M-fergusonite SmTaO4 by r²SCAN (remark: 4f moments left out) -> magnetization M 0.00 Bohr magnetons per atom
CuPt-ordered Ga2AsP by HSE06 -> calculated smallest direct band-gap energy E_g,dir 1.86 eV [measured: GaP0.5As0.5 (alloy, F-43m): smallest direct gap 2.04 eV (polycrystal, 1e+17 carriers per cm³, 300 K, electroreflectance)]